- corundum (aluminium oxide), Ga$_\text{Al}$ center, charge -1, spin 1/2, about C3 symmetry, nucleus: Al with 6 O at 1.85 to 1.99 Å, 3.37 Å from the atom with the most spin, mean of 3 alike: HSE06 hybrid DFT (remark: this charge is never the stable one; the isotropic part lacks core polarization) principal ²⁷Al hyperfine value (smallest in size) 5.20 MHz, principal ²⁷Al hyperfine value (middle in size) 5.71 MHz, principal ²⁷Al hyperfine value (largest in size) 7.08 MHz